Simulation summary

PBE0-D3(BJ) predicts that the gas-phase reaction SnMe(OMe)3 → SnMe(OMe)2 + OMe has a Sn-L bond length in the reactant (L = leaving ligand, bound through O) of 1.961 angstrom, a Wiberg-Mayer bond order to the leaving group (total) of 0.70, a relaxed force constant of the bond that breaks of 315 N/m, a QTAIM charge of the leaving ligand in the reactant of -0.65 e and a De (frozen fragment geometries) of 334 kJ mol⁻¹.

PBE0-D3(BJ) gives the gas-phase reaction Sn(OtBu)4 → Sn(OtBu)3 + OtBu a Sn-L bond length in the reactant (L = leaving ligand, bound through O) of 1.950 angstrom, a Wiberg-Mayer bond order to the leaving group (total) of 0.73, a relaxed force constant of the bond that breaks of 321 N/m, a QTAIM charge of the leaving ligand in the reactant of -0.61 e and a De (frozen fragment geometries) of 338 kJ mol⁻¹.

PBE0-D3(BJ) predicts that the gas-phase reaction Sn(OH) → Sn + OH has a Sn-L bond length in the reactant (L = leaving ligand, bound through O) of 1.985 angstrom, a Wiberg-Mayer bond order to the leaving group (total) of 0.94, a relaxed force constant of the bond that breaks of 295 N/m, a QTAIM charge of the leaving ligand in the reactant of -0.65 e and a De (frozen fragment geometries) of 373 kJ mol⁻¹.